| compound | symmetry | system | theory | remark | result | experiment |
|---|---|---|---|---|---|---|
| Hägg carbide (Fe5C2) | - | (201) surface plane | r2SCAN meta-GGA | - | surface energy 2.3 J/m^2 | - |
| triclinic RbSnTe3 | P-1, #2 | - | HSE06 hybrid DFT | - | HSE06 birefringence at 193 nm 0.357; n(193 nm, HSE06) 1.62 | - |
| monoclinic dicalcium ruthenate | P21/c, #14 | u: 5.2, double counting: following, bands: r2scan, kelvin: 600 | r2SCAN+DMFT at 600 K with U = 5.2 eV | - | relative change in resistivity for a tenfold reduction in the assumed scattering rate 21 %; κel (DMFT, PM phase, T = 600 K) 2.3 W/(m K) | - |
| CsPrTa2O7 | P4/mmm | - | r2SCAN meta-GGA | - | incompressibility 86 GPa | - |
| orthorhombic Hf3Sn | Cmcm, #63 | - | r2SCAN meta-GGA | - | volume per atom 21 Å³/atom | - |
| TlTaO4 | P2/c | - | r2SCANh | - | formation energy per atom -2.2 eV atom⁻¹ | - |
| inverse spinel NFO | P4122, #91 | temperature: 300 | Boltzmann equation in r2SCAN+U | without scattering by spins | r2SCAN+U direction-averaged lattice thermal conductivity κL at 300 K 27.0 W/(m K); lowest directional κL at 300 K (r2SCAN+U, phonon BTE) 26.34 W/(m K); r2SCAN+U Boltzmann-transport phonon thermal conductivity anisotropy factor (highest/lowest direction) at T = 300 K 1.08 | NiFe2O4 (inverse spinel, Fd-3m): thermal conductivity 3.8 W/(m K) (298 K, approximate value) |
| orthorhombic SrGa4Se7 | Pmn21, #31 | - | AMSET without the carriers' screening of phonons (r2SCAN's bands fitted to HSE06's, with spin-orbit coupling) | - | POP share of the total hole scattering rate at 900 K (pure crystal) 86 %; AMSET p-type PF_best/PF_worst at 900 K and the optimal doping for the best axis 4.2; AMSET best-axis power factor S²σ at optimal hole doping at 900 K 3.1 μW/(cm K²); hole conductivity σp from AMSET (10¹⁹ holes/cm³, 900 K) 1 S/cm; hole drift mobility μ computed using AMSET at a carrier density of 10¹⁹ cm⁻³ and 900 K 1 cm2/V·s | - |